tetragonal niobium trialuminide (NbAl₃) (I4/mmm), magnesium-on-aluminum substitution (Mg(Al)), most favorable crystallographically distinct site, rich conditions limited only by the pure elements or spontaneous vacancies, no other intermetallics or compounds included | PBEsol on r2SCAN geometries (remark: not checked against measurements) | solution energy (Nb-rich, Mg from bulk Mg) 0.30 eV | solution energy (Al-rich, Mg from bulk Mg) 0.87 eV
cubic cobalt monosilicide (CoSi) (P2₁3), free-standing 0.76 nm thick (111) film, F-covered top face (3 atoms per nm², ordered), Co termination cut 0.71 Å above the next Si layer, opposite face unlike it, 12 atomic planes, current along [101̄] at 300 K | DFT-r2SCAN (remark: not checked against measurements; magnetic here, unlike the bulk, perhaps spuriously; functionals differ widely on its moments) | ballistic conductance per width 1.72 G₀/nm | ballistic conductance per cross-sectional area 0.175 ×10¹⁵ S/m² | ratio to the bulk's ballistic conductance per area 2.66 | ratio to the bulk's conductivity (at the same constant relaxation time) 3.47 | share of the ballistic conductance in the majority spin channel 90 % | ratio to the clean film's ballistic conductance (along the same crystal direction) 0.956
monoclinic zirconium(IV) oxide (P2₁/c), yttrium-niobium pair (Y(Zr)–Nb(Zr)), charge +1, spin 1/2, about C1 symmetry, nucleus: Nb with 7 O at 1.89 to 2.28 Å, part of the defect, 3.69 Å from the atom with the most spin | PBEsol on HSE06 geometries | net spin on the atom (in its Voronoi cell) -0.003 electrons
HfZrO4 (P21), interstitial Cr, an ordered alloy | DFT-r2SCAN (remark: a lower state may be missing) | local moment on the Cr atom (charge +5, in its PAW sphere) 1.03 μB | local moment on the Cr atom (charge +4, in its PAW sphere) 1.75 μB | local moment on the Cr atom (charge +3, in its PAW sphere) 2.46 μB | local moment on the Cr atom (charge +2, in its PAW sphere) 1.77 μB | local moment on the Cr atom (charge -1, in its PAW sphere) 0.95 μB
bimolecular gas-phase addition step HCOOH + MoOCl₄ → Mo(HCOO)(OH)Cl₄ | PBE0-D3(BJ)//ωB97X-D3(BJ) (remark: not checked against measurements; a species has a lower, rearranged form) | reaction enthalpy at 298 K 77.0 kJ/mol
amorphous In-Zn-O with In:Zn = 1:2, Zn atom (bonded to 5 O; 2.48 Å from the defect) at two interstitial H from a split H2 (charge 0; as one H on metal and a hydroxyl; the metals nearest to either H are Zn at 1.6 Å, Zn at 2.4 Å, Zn at 2.4 Å, Zn at 2.5 Å and In at 2.6 Å) | DFT-r2SCAN (remark: not checked against measurements; a learned potential made the glass; with the core hole its sign may differ) | initial-state Zn 1s binding-energy shift (relative to its element's mean in the defect-free film) 0.07 eV | initial-state Zn 1s binding-energy shift (relative to the same atom without the defect) 0.05 eV
wurtzite AlN doped with Hf (6.25% of cation sites), charge-compensated by cation vacancies (2.08% of cation sites), (0001) film, +1% biaxial strain, Al₄₄Hf₃N₄₈ SQS cell, homogeneous polarization switching via the h-BN-like structure | DFT-r2SCAN (remark: the same calculation in r2SCAN+rVV10 missed its lab check; real films switch at far lower fields) | intrinsic coercive field from the path's steepest slope (forward) 26.3 MV/cm | intrinsic coercive field from the path's steepest slope (backward) 26.3 MV/cm
short-circuited CoAl(001)/wz-Zn₀.₆₇Mg₀.₃₃O(0001)/CoAl(001) heterostructure with each electrode terminated by its Al plane, 8 cation monolayers, ordered supercell with zigzag chains of the less abundant cation, CsCl-type CoAl strained to match the film in-plane, single-domain | r2SCAN+rVV10 (remark: not checked against measurements) | lower principal strain of the electrode to fit the film (positive if tensile) -0.5 % | higher principal strain of the electrode to fit the film (positive if tensile) 3.5 %
gas-phase ligand exchange between SiBr₄ and SiH(CH₃)₃ to form SiHBr₃ and SiBr(CH₃)₃ | PW6B95-D3(BJ)//ωB97X-D3(BJ) (remark: not checked against measurements) | reaction enthalpy at 298 K -29.6 kJ/mol
Si₃N₄/Si(001) interface, interstitial H (charge -1; 0.8 Å into the Si from the interface; nearest its centre are H at 0.0 Å, Si at 1.5 Å and N at 2.5 Å) in a stack | PBEsol on HSE06 geometries (remark: atoms' shifts narrowly missed their lab check; one small model of the interface) | initial-state Si 2p binding-energy shift caused by the defect (one atom 1.5 Å from the defect's centre) -1.16 eV | initial-state N 1s binding-energy shift caused by the defect (one atom 2.5 Å from the defect's centre, the lower in value of 2 sorts there) -2.04 eV | initial-state N 1s binding-energy shift caused by the defect (one atom 2.5 Å from the defect's centre, the higher in value of 2 sorts there) -0.71 eV | initial-state Si 2p binding-energy shift caused by the defect (mean over 2 atoms 2.6 Å from the defect's centre) -0.23 eV | initial-state N 1s binding-energy shift caused by the defect (one atom 2.6 Å from the defect's centre) 0.15 eV | initial-state Si 2p binding-energy shift caused by the defect (one atom 2.7 Å from the defect's centre) -0.81 eV
adsorbate-free Rh (111) facet, O atom (bonded to C; O-C 1.18 Å; one of 4 alike) of intact adsorbed dicobalt hexacarbonyl tert-butylacetylene, adsorbed at an areal density of 1.01/nm² | r2SCAN on r2SCAN+rVV10 geometries (remark: partly dissociated, with a bond stretched by over 18%; at best metastable, as a reacted form is lower) | Bader charge of O (ground state) -1.15 e | Bader charge of O (with the core hole, counting its charge) -0.75 e | adsorbate's gain of Bader electrons with the core hole (which overstates the charge transfer) 0.90 | range of the initial-state O 1s shifts over the like atoms (highest less lowest) 0.19 eV
dangling bond on an As atom back-bonded to one As, one Ga and one In, near the interface between Al₂O₃ and In₀.₅Ga₀.₅As(001) terminated by As, 1.3 Å into the In0.5Ga0.5As from interface 1, the upper As-terminated (001) face of In0.5Ga0.5As against Al2O3, total charge 0, reaction: among the atoms of As• + HCl, a step that breaks Al-O and Cl-H and forms As-H, Al-Cl, O-Al, O-Al, Al-O and Al-Cl | DFT-HSE06 (remark: one path at one site in one model; a more direct path may be much lower; may include a change elsewhere in the stack; not checked against measurements) | forward barrier 0.06 eV